Computed values

[DFT (PBE)] GeBi2SeTe3 [Imm2, No. 44]: E_form = -0.1 eV/atom
[MACE-MPA-0 (machine-learned potential)] NiPdCoFe3 [P4mm, No. 99]: volume = 12 Å^3/atom